Calculated properties

| compound | space group | case | method | remark | result |
|---|---|---|---|---|---|
| NaAg4Cl5 | I4/mmm, no. 139 | - | HISS+SOC | - | calculated band gap 3.36 eV |
| InY2AlN4 | I-4, no. 82 | - | WC | doubtful | hole effective mass (harmonic mean over directions) 1.989 m_e |
| Rh3Pt6ZnCd2 | C2/m, no. 12 | - | vdW-DF2 | - | V/N 17.2 Å³/atom |
| VRuO4 | Cmmm, no. 65 | using the TaRuO4 cell parameters | DFT-PBEsol | - | density of states within about 0.2 eV of the Fermi energy 0.977 states/eV per atom; spin polarisation in the vicinity of the Fermi level 46.22 %; largest local spin magnetic moment μ_spin 0.574 μ_B |